Calculated properties

Sr₂H₃Br [#164]
functional: r2SCAN+D3(BJ)
highest phonon frequency at q = 0 for the cell used in the calculation: 1083 cm⁻¹

Cr₂Ni [#69]
functional: r²SCAN
density: 8.207 g/cc
mean nearest-neighbour distance: 2.404 Å
unit-cell parameter a: 2.973 Å
cell parameter along the b axis: 3.779 Å
lattice parameter c: 11.72 Å
Cr-site bond length averaged over the 12 nearest neighbours: 2.532 Å

AgGa₂Al₅ [#69]
functional: GGA-PBEsol
unit-cell parameter a: 8.023 Å
cell parameter along the b axis: 8.060 Å
lattice parameter c: 8.141 Å
density: 4.822 g/cc
mean nearest-neighbour distance: 2.843 Å

Rb₃Li₂I₅ [#71]
functional: GGA-PBEsol
volume: 36.9 Å³/atom

CrTiSi₃C₅ [#156]
functional: HISS
calculated E_g: 0.88 eV

Sn5GeAs6 [Cm]
functional: rVV10
B_0: 33 GPa

WTiSi2 [P21/m]
functional: HSE
electronic density of states near the Fermi level (within about 0.2 eV): 0.229 states/eV per atom

Li₄SrP₂ [#166]
functional: r2SCANh
calculated minimum direct band gap: 2.750 eV

CsNaGe₂H₆ [#6]
functional: GGA-PBEsol
volume: 18.4 Å³/atom

WMo₂Ta [#123]
functional: DFT-LDA
remark: without LO-TO splitting
maximum zone-center phonon frequency (no LO-TO splitting): 266 cm⁻¹

AlBP₂ [#31], uniaxially strained by +2.25% along [100]
functional: r²SCAN
lowest q = 0 optical phonon frequency ν_opt (minus sign if imaginary): 114.2 cm⁻¹
κ_l,avg (300 K): 58.16 W/mK
mean κ_lat of the monoisotopic crystal at T = 300 K: 58.83 W/mK

HgPtCl₆ [#12], uniaxially strained by +1.5% along [001]
functional: HSE06+D3
unit-cell parameter a: 6.401 Å
cell parameter along the b axis: 10.63 Å
lattice parameter c: 6.453 Å
density: 4.901 g/cc
mean nearest-neighbour distance: 2.349 Å
smallest first-neighbour distance of mercury: 2.596 Å

Ni₂Zn₂Ge [#164]
functional: GGA-PBEsol
remark: doubtful: the average over energy may be far from the value at the Fermi level itself, and can even change the other way
electronic density of states near the Fermi level (within about 0.2 eV): 0.433 states/eV per atom

Zn₃CdSTe₃ [#8]
functional: GGA-PBEsol
volume: 26.9 Å³/atom

SrAgSi₃ [#107], (110)-plane biaxial strain: +2.4%, cell clamped out of plane
functional: PET-MAD-S 1.6 (machine-learned potential)
lowest q = 0 optical phonon frequency ν_opt (minus sign if imaginary): 82.10 cm⁻¹

Ta₂As₃P [#1]
functional: optB88-vdW
remark: doubtful: it includes the strain energy of another functional's geometry
energy of mixing ΔE_mix (reference states: TaP₂ and TaAs₂, both in space group C2/m): 8.864 meV per atom

Al₆GaP₃As₄ [#160]
functional: PET-OMat-S (machine-learned potential)
lowest q = 0 optical phonon frequency ν_opt (minus sign if imaginary): 42.26 cm⁻¹

MgZn₃SeTe₃ [#160]
functional: evGW0@r2SCAN
calculated E_g: 2.75 eV

TiNbSb [#139]
functional: HSE
remark: without LO-TO splitting
maximum zone-center phonon frequency (no LO-TO splitting): 271 cm⁻¹

Nb6C2ON3 [Cm], -1.2% biaxial strain in the (001) plane
functional: SevenNet-l3i5 (machine-learned potential)
remark: without LO-TO splitting
maximum zone-center phonon frequency (no LO-TO splitting): 704 cm⁻¹

rhombohedral KNbO₃ [#160], under biaxial strain of +1% in the (101̄0) plane
functional: v2-sregTM
calculated minimum direct band gap: 3.226 eV

PdInSb [Fmmm]
functional: MACE-MPA-0 (machine-learned potential)
remark: without LO-TO splitting
maximum zone-center phonon frequency (no LO-TO splitting): 151 cm⁻¹

Ta₂PtAl₃ [#166]
functional: HSE
remark: doubtful: it includes the strain energy of another functional's geometry
formation energy per atom: -0.72 eV per atom

Sn2SiGe2 [R3m], at 6 GPa
functional: r²SCAN
electronic density of states near the Fermi level (within about 0.2 eV): 0.101 states/eV per atom

BeHgGeTe₄ [#82]
functional: DFT-LDA
remark: doubtful: the gap is so narrow that the bands may be inverted
average electron effective mass: 0.24 m_0

ScCo2BSi [I4mm]
functional: DFT-LDA
volume: 11.2 Å³/atom

NiAlGe [#216], P = 12 GPa
functional: r2SCAN+SOC
volume: 13.5 Å³/atom

Cr2SiMoC4 [P3m1], on the lattice of Ti2SiMoC4
functional: PET-OMat-S (machine-learned potential)
remark: without LO-TO splitting
maximum zone-center phonon frequency (no LO-TO splitting): 646 cm⁻¹

SrAgLiGe₂ [#119]
functional: PET-OMat-S (machine-learned potential)
C44: 40.58 GPa
Poisson's ratio (Hill): 0.215
speed of sound (longitudinal, polycrystalline): 4.106 km s⁻¹
transverse acoustic velocity v_T in polycrystalline form: 2.474 km s⁻¹
Debye temperature from elastic constants: 292.5 K

Cd₃HgZn₂Te₆ [#156]
functional: GLLB-SC
average electron effective mass: 0.06 m_0

AgIn2PSe2 [I-4m2], -0.5% biaxial strain in the (001) plane
functional: r²SCAN
elastic strain energy: 0.255 meV per atom
mean in-plane stress (negative in compression): -0.300 GPa

Hg2Zn2Se3Te [C2]
functional: Stillinger-Weber (force field)
remark: without LO-TO splitting
maximum zone-center phonon frequency (no LO-TO splitting): 310 cm⁻¹